Simulation summary

Q: What does r2SCAN give for the (001) surface of Sc5Pd2Bi [I4/mcm]?
A: The electron work function is 3.83 eV.

Q: What does RPBE give for alpha-AsRh₂(1 1 1)?
A: The DFT-RPBE adsorption energy E_ads of H is 0.24 eV, the CH₃ adsorption energy (RPBE) is 1.02 eV and the RPBE-calculated ΔE_ads(H) − ΔE_ads(CH₃) is -0.79 eV.

Q: What does HSE06 with spin-orbit coupling where it matters, averaged at 300 K, over all directions give for ZnIn2SnO6 [R3]?
A: The average hole effective mass (HSE06) is 4.29 mₑ.

Task: estimate the HSE06 result for zircon-type YAsO4 [I41/amd].
Answer: calculated Eg 6.19 eV

Q: What does HSE06 give for Cd₃S₂Te [Cmc2₁]?
A: The formation energy from the elements is -0.70 eV atom⁻¹.

Task: estimate the r2SCAN result for In₅Pd₇ [C2/m].
Answer: formation energy from the elements -0.49 eV atom⁻¹

Q: What does r2SCAN give for ScSn₂ [I4₁/amd]?
A: The magnetic moment is 0.00 μB/atom.

Task: estimate the evGW0 from r2SCAN result for As₂BaGa₂ [P2₁/c].
Answer: lowest direct quasiparticle bandgap at the evGW₀ level 2.03 eV

Task: estimate the r2SCAN, with the LDA for the positron result for zirconium digermanide (ZrGe₂) [Cmcm].
Answer: lifetime of delocalized positrons in the perfect lattice 154 ps

Q: What does r2SCAN give for AsMnPd [F-43m]?
A: The max. atomic moment is 4.10 μB, the μ_0M_s is 0.92 T, the magnitude of the spin polarization at the Fermi level is 49 % and the magnetic energy difference ΔE = E_other − EFM (lowest-energy other order) is 113 meV per magnetic atom.

Task: estimate the r2SCAN+rVV10 result for Cd₅In₂Te₈(2 1 3) [I-4m2] (remark: perhaps lowered by a distortion).
Answer: specific surface energy 0.46 J m⁻²

Q: What does HSE06 give for CaMgN₂Zn [P3m1]?
A: The magnetic moment is 0.00 μB/atom.

Task: estimate the r2SCAN+rVV10 result for a neutral Se vacancy in telluronevskite (Bi₃Se₂Te).
Answer: total magnetic moment change ΔM upon vacancy formation 0.00 μB

Q: What does HSE06 with spin-orbit coupling where it matters, averaged at 300 K, over all directions give for HgSe₄SiTl₂ [I-42m]?
A: The average hole effective mass (HSE06) is 0.67 mₑ.

Q: What does r2SCAN, with faces that a learned potential relaxed and DFT didn't give for Ge₂NaO₆Sc [C2/c]?
A: The formation energy of a 5 nm nanoparticle from MLIP-relaxed slabs (no DFT relaxation) is -2.310 eV atom⁻¹.

Q: What does r2SCAN give for Al₃₁O₄₈W [R3] (remark: the magnetic order is undecided)?
A: The max. atomic moment is 1.34 μB, the μ_0M_s is 0.05 T and the magnetic energy difference ΔE = E_other − EFM (lowest-energy other order) is 0.0 meV per magnetic atom.